First-principles data

- homogeneous gas reaction RuOF4 + SiH4 → RuH(SiH3O)F4 (addition route): ωB97X-D3(BJ) (remark: spin-contaminated; a species has a lower, rearranged form) reaction entropy at 298 K and 1 bar -90.0 J/(mol K), zero-point contribution to the reaction enthalpy 0.4 kJ/mol
- gas-phase reaction Ir(acac)(COD) + CH3OH → IrH(CH3O)(acac)(COD), acac: acetylacetonate, cod: 1,5-cyclooctadiene: ωB97X-D3(BJ) (remark: a species has a lower, rearranged form) reaction entropy at 298 K and 1 bar -164.9 J/(mol K), zero-point contribution to the reaction enthalpy 3.5 kJ/mol
- gas-phase reaction SiHCl3 + CH3SH → SiHCl2SCH3 + HCl: ωB97X-D3(BJ) reaction entropy at 298 K and 1 bar -14.1 J/(mol K), zero-point contribution to the reaction enthalpy -3.9 kJ/mol
- abstraction reaction Nb(CH3)3Cl2 + Cl → Nb(CH2)(CH3)2Cl2 + HCl in the gas phase: ωB97X-D3(BJ) (remark: a species has a lower, rearranged form) reaction entropy at 298 K and 1 bar 35.2 J/(mol K), zero-point contribution to the reaction enthalpy -16.2 kJ/mol
- the gas-phase protolysis Rh(EtCp)(CO)2 + N2H4 → Rh(NH2NH)(CO)2 + EtCpH, EtCpH: 1-ethylcyclopentadiene: ωB97X-D3(BJ) reaction entropy at 298 K and 1 bar 17.9 J/(mol K), zero-point contribution to the reaction enthalpy -0.9 kJ/mol
- metathesis reaction TiHBr3 + SiH4 → TiH2Br2 + SiH3Br in the gas phase: ωB97X-D3(BJ) reaction entropy at 298 K and 1 bar 23.3 J/(mol K), zero-point contribution to the reaction enthalpy -2.3 kJ/mol
- the gas-phase protolysis WHCp2F + HF → WCp2F2 + H2: ωB97X-D3(BJ) reaction entropy at 298 K and 1 bar -31.4 J/(mol K), zero-point contribution to the reaction enthalpy -13.0 kJ/mol
- the gas-phase protolysis Ti(N(CH3)2)4 + HI → Ti(N(CH3)2)3I + HN(CH3)2: ωB97X-D3(BJ) reaction entropy at 298 K and 1 bar 13.6 J/(mol K), zero-point contribution to the reaction enthalpy 19.9 kJ/mol
- gas-phase protolysis Pt(CH3)2(cod) + CH3SH → Pt(CH3S)(CH3)(cod) + CH4, cod: 1,5-cyclooctadiene: ωB97X-D3(BJ) reaction entropy at 298 K and 1 bar -35.1 J/(mol K), zero-point contribution to the reaction enthalpy 6.3 kJ/mol
- gas-phase protolysis Ru(acac)2(CO)2 + H2O2 → Ru(acac)(OOH)(CO)2 + Hacac, Hacac: acetylacetone (enol), acac: acetylacetonate: ωB97X-D3(BJ) reaction entropy at 298 K and 1 bar 27.9 J/(mol K), zero-point contribution to the reaction enthalpy 1.7 kJ/mol
- bimolecular oxidative-addition reaction between Ru(C6H6)(g) and GeH4(g) producing RuH(C6H6)(GeH3)(g): ωB97X-D3(BJ) (ωB97X-V for some structures) reaction entropy at 298 K and 1 bar -134.2 J/(mol K), zero-point contribution to the reaction enthalpy 8.7 kJ/mol
- the gas-phase abstraction Cu(iPr-amd) + O → Cu(CH3CH(CH3)NC(CH3)NC(CH3)CH3) + OH, iPr-amd: N,N'-diisopropylacetamidinate: ωB97X-D3(BJ) reaction entropy at 298 K and 1 bar 25.0 J/(mol K), zero-point contribution to the reaction enthalpy -11.5 kJ/mol